compound; symmetry; case; theory; remark; result
Nb2CAl; R-3m, no. 166; -; LDA; -; "density of states within about 0.2 eV of the Fermi level 0.556 states/eV per atom; mean Fermi velocity 4.067 10⁵ m/s"
BiSbTe3; R3m, no. 160; at 8 GPa; rSCAN; -; density of states within about 0.2 eV of the Fermi level 0.434 states/eV per atom
InGaSe3; P63/mmc, no. 194; same cell size and shape as InGaS3; PBE; doubtful; density of states within about 0.2 eV of the Fermi level 0.025 states/eV per atom
FePd6In; P4/mmm, no. 123; -; PBE; -; "density of states within about 0.2 eV of the Fermi level 0.719 states/eV per atom; spin polarisation near the Fermi level -19.28 %; largest spin moment on one atom 3.376 μB"